Calculated properties

orthorhombic GdAl in Pbcm by DFT (PBEsol) -> electrical resistivity at 300 K 110.0 micro-ohm cm
EuCuSn2 in Cmcm by DFT (PBEsol) -> electrical resistivity at 300 K 42.0 micro-ohm cm